First-principles data

[r2SCAN] Rb2Np3RuO12 (space group R-3m, #166): magnetisation = 0.11 T, spin polarisation at Fermi level = -100 %
[r2SCAN] TbZnPO (space group R-3m, #166): mean electron mass = 0.84 m_e
[r2SCAN] KAsBrF3 (space group P-1, #2): calculated least direct gap = 4.52 eV
[r2SCAN] NbCoRhIn (space group F-43m, #216): nearest neighbours (Co–In) = 2.73 Å, nearest neighbours (Nb–Co) = 2.73 Å, nearest neighbours (Nb–Rh) = 2.73 Å
[r2SCAN+U] RbMnF4·H2O (space group C2/c, #15): mean electron mass = 14.00 m_e
[r2SCAN] Sc12Co5Zn (space group Immm): mean Bader basin volume (Sc) = 14.5 Å³, mean Bader basin volume (Co) = 26.7 Å³, mean Bader basin volume (Zn) = 35.2 Å³
[r2SCAN] CsSn2(AsO4)3 (space group R-3c, #167): mean Bader charge (Cs) = 0.91 e, mean Bader charge (Sn) = 2.75 e, mean Bader charge (As) = 2.92 e, mean Bader charge (O) = -1.26 e
[r2SCAN] Ba2PtAu3Ga4 (space group P-4m2, #115): absorption of a small sphere in water (400 to 700 nm) = 24 μm²/μm³, absorption of a small sphere in water (700 to 1350 nm) = 4.6 μm²/μm³
[r2SCAN+U+rVV10] KTiBr3 (space group P1, #1): gap slope with pressure = 127 meV/GPa, calculated gap slope with log volume = -2.00 eV, calculated least direct gap slope with log volume = -1.97 eV, log moment slope with log volume = 0.14, hydrostatic bulk modulus = 15.7 GPa
[r2SCAN + SOC] Na2LiBN2 (space group C2/m, #12): r2SCAN gap with the coupling = 2.44 eV
[r2SCAN] Y2Fe4Co13 (space group R3m, #160): mean Bader charge (Y) = 1.70 e, mean Bader charge (Fe) = 0.09 e, mean Bader charge (Co) = -0.29 e
[r2SCAN] In2Sn (space group R-3m, #166): width of hyperbolic range = 0.00 eV, mean interband ε2 from 800 to 2500 nm = 63
[HSE06] In2GaCl3 (space group P-1, #2): calculated least direct gap = 1.74 eV, calculated band gap with spin-orbit coupling = 1.60 eV
[r2SCAN] Sb6O13 (space group P21/m, #11): nearest neighbours (Sb–O) = 1.90 Å
[r2SCAN] La5Ag4Zn (space group P4/mmm): mean Bader charge (La) = 1.28 e, mean Bader charge (Ag) = -1.30 e, mean Bader charge (Zn) = -1.19 e
[r2SCAN+rVV10] InGaAlSb3 (space group Imm2): mean electron mass = 0.07 m_e
[r2SCAN + SOC] Fr2CaH4 (space group I4/mmm, #139): valence spin splitting = 0.00 meV, valence spin splitting coefficient α = 0.00 eV Å, conduction spin splitting = 0.00 meV, conduction spin splitting coefficient α = 0.00 eV Å
[r2SCAN] Hf2AsP (space group P63/mmc): unscreened plasma energy of free electrons = 3.14 eV, least unscreened plasma energy over polarisations = 2.47 eV, lowest plasmon = 19.75 eV, sunlight absorbed by an opaque piece = 46 %, daylight through a 10 nm film = 27 %, width of hyperbolic range = 0.00 eV
[r2SCAN+rVV10] Cs2CeAcS4 (space group P2/m, #10): electron mass (at 16° from the normal to the ab plane) = 0.99 m_e, electron mass (along b) = 1.0 m_e, electron mass (at 16° from a) = 1.2 m_e
[r2SCAN] Tl2CuAsCl6 (space group Fm-3m, #225): distance to the next valence band = 0.45 eV
[r2SCAN+rVV10] Sb2Te (space group Cmcm, #63): nearest neighbours (Sb–Sb) = 3.00 Å, nearest neighbours (Sb–Te) = 3.08 Å
[r2SCAN] Ti8FeAg3 (space group P4/mmm, #123), 57Fe nuclear gamma resonance (NGR) spectrum: isomer shift against α-iron (Fe) = -0.30 mm/s, quadrupole splitting (Fe) = 0.18 mm/s, field gradient Vzz (Fe) = 1.06 ×10²¹ V/m², field gradient's asymmetry (Fe) = 0.00
[r2SCAN+U] Tl4MgNi4O12 (space group P1, #1): field gradient Vzz (Mg) = -2.81 ×10²¹ V/m², field gradient's asymmetry (Mg) = 0.48, quadrupole coupling size (Mg) = 13.5 MHz, highest NQR line (Mg) = 3.89 MHz
[r2SCAN] Sc6PdIn5 (space group Cmmm): Curie Weiss temperature = 108 K